Simulation summary

According to r²SCAN+rVV10 shifted to the HSE06 gap, Br1 H1 K2 (Pnma) has an onset of direct absorption at 1 per μm of 4.94 eV, a theoretical onset above band gap of 0.26 eV, an onset of direct absorption at 10 per μm of 5.36 eV, a direct absorption at 589 nm of 0.00 per μm and an efficiency of an ideal solar cell 0.5 μm thick by direct absorption of 0.0 %.